Simulation summary

According to r²SCAN, a single zirconium impurity atom in MoPt3Si4 (Pnma) has a Zr solution energy E_sol of -1.00 eV, an enthalpy of dissolution per Zr atom at saturation of 1.33 eV and a relaxation volume of the Zr solute of 7.5 Å^3. According to r²SCAN, CdZn7Te8O32(100) (C2) has a surface energy γ of 1.51 J m-2. According to HSE06, CuZn3Ni36O40 (P-1) has a V/N of 9.2 A^3/atom. According to r²SCAN+rVV10, BaY2O2 (I4/mmm) has an enthalpy of formation of -2.53 eV per atom. According to derived from a search for surface states (r²SCAN), zircon-type scandium vanadate (I41/amd) has a surface-to-bulk band gap ratio (semilocal DFT) of 91 %. At the r²SCAN level, Sc6Al2N (Fm-3m) shows a bulk modulus B of 83 GPa. According to r²SCAN, Ti4GeSi3(011) (P21/m) has a WF of 4.11 eV. According to PBEsol, In4SbAs3 (P-43m) has a calculated density of 5.62 g/cm³, a ΔE vs. competing phases of 17 meV per atom and a DOS at the Fermi level of 0.00 per eV per atom. According to DD-r²SCANH with spin-orbit coupling, Mg5Te4S (I-4m2) has an energy by which the lowest direct gap exceeds the band gap with the DD-r2SCANH functional of 0.00 eV. At the r²SCAN+rVV10 level, Li2Mg3Si2 (R3m) shows an enthalpy of formation of -0.24 eV per atom. At the r²SCAN level, ZrTiC2 (R-3m) shows a bulk modulus B of 242 GPa. According to LDA, Ti4ZnGe7 (I-4m2) has an enthalpy of formation of -0.51 eV per atom. According to the study of a defect in DD-RSH-CAM (with r²SCAN's lattice and size correction), interstitial S in CuAu-ordered Ga2AsP (P-4m2) has a depth of the defect donor level below the conduction band edge (DD-RSH-CAM functional) of 1.83 eV and a DD-RSH-CAM energy separation between the deepest defect level and the nearer of the VBM and CBM of 0.09 eV. According to HSE06, α-LiAlO2 (R-3m) has a theoretical smallest direct gap of 8.61 eV. At the r²SCAN+rVV10 level, Th5As4Se (Immm) shows a calculated density of 9.56 g/cm³, a ΔE vs. competing phases of 2 meV per atom, a cohesive energy (E_coh) of 6.31 eV per atom and a DOS at the Fermi level of 0.58 per eV per atom. According to r²SCAN+rVV10, K3Bi2 (C2/c) has a net spin moment of 0.00 Bohr magnetons per atom.